Calculated properties

## Ti2IrPtSi4 (space group Pm)
PBEsol results
mean distance from the Pt site to its 7 nearest neighbours: 2.602 Å